Formula; Space group; System; Method; Remark; Result; experimental value
Ag2SnCl6; R-3; -; r²SCAN; -; static dielectric constant 5.9; -
LaZnAl₂Si; #42; -; vdW-DF2; -; density of states within about 0.4 eV of the Fermi level 0.498 states/eV per atom; -
Be₂CuInTe₄; #121; on the lattice of Be2CuGaTe4; PBEsol; -; calculated smallest direct gap 1.265 eV; -
Rh₃Pt; #65; -; PBEsol; -; "electron-phonon coupling constant λ 0.395; electrons' mean free path at 300 K 6.531 nm"; -
MgPd₅; #65; +1.2% biaxial strain in the (001) plane; r²SCAN; -; "longest distance from Pd to its first shell of neighbours 2.807 Å; strain normal to the (001) plane -1.710 %"; -
Ca₂OPo; #129; -; HSE06; -; bulk modulus 51 GPa; -
HfZrSe₃Te; #156; -0.75% uniaxial strain along [1-100]; HSE06+D3(BJ); without LO-TO splitting; highest zone-center phonon frequency 270 cm-1; -
RbLi₂InBrCl₅; #1; -; r²SCAN; -; calculated band gap 4.21 eV; -
KNa₂P; #225; -; PBEsol; -; bulk modulus 25 GPa; -
K₂NaLiSSe; #25; -0.5% biaxial strain in the (100) plane; vdW-DF-C09; -; volume 24.7 Å³/atom; -
B4AlN2As3; R3m; -; HSE06; -; volume 11.6 Å³/atom; -
SrAg₂Se₂; #164; -; r²SCAN; doubtful; "mean electronic relative permittivity 7.018; long-wavelength refractive index (mean over directions) 2.649"; -
Ta₂WAl; #123; -; r²SCAN; -; "density of states within about 0.2 eV of the Fermi level 0.497 states/eV per atom; mean Fermi velocity 3.868 10⁵ m/s; Drude plasma energy (mean over directions) 3.582 eV; Drude plasma energy (in the basal plane) 3.969 eV; Drude plasma energy (along c) 2.644 eV; resistivity times mean free path, ρλ (mean over directions) 17.97 10⁻¹⁶ Ω m²"; -
cobalt monoboride; #62; -; HLE17; -; calculated band gap 0.00 eV; band gap = 0 eV (a metal, no gap)
PbTe₂; #140; -; SevenNet-0 (machine-learned potential); without LO-TO splitting; highest zone-center phonon frequency 169 cm-1; -
CaGa₂S₂Te₂; #5; -; rVV10; -; calculated smallest direct gap 2.227 eV; -